First-principles data

r2SCAN predicts that CuZn2AlS4 (I-42m) has an electron effective mass in the ab plane of 0.23 m₀ and a me*[001] of 0.23 m₀.

r2SCAN gives CuCoGeS₄ (Imma) a volume of 16.3 Å³/atom.

r²SCAN+U predicts that Li₃CoGa₃O₈ (R3̄m) has an effective mass of electrons of 17.00 m₀.

r2SCAN predicts that BaLaAg2 (Pmn21) has a shear modulus of 12.4 GPa, a modulus of elasticity of 33.2 GPa, a Poisson's ratio of 0.34, a density of 6.38 g cm⁻³, a bulk modulus of 35.3 GPa and a universal elastic anisotropy index of 0.06.

r2SCAN predicts that Mo₂S₃ (molybdenum sesquisulfide) (P2₁/m) has a ρλ along the worst axis of 154 ×10⁻¹⁶ Ω m² and a current spin polarization of 5 %.

r2SCAN gives BaNiNp₂S₄ (Cmcm) an electronic density of states N(EF) with SO coupling of 0.14 per eV per atom.

r2SCAN predicts that Tl₂Mn₂CrS₆ (C2/m) has a calculated band gap in the presence of spin-orbit coupling of 0.00 eV.

r2SCAN predicts that MgZrCoRh (F4̄3m) has a reflectivity at 450 nm of 44 %, a reflectivity at 550 nm of 51 %, a reflectivity at 633 nm of 55 % and a reflectivity at 650 nm of 54 %.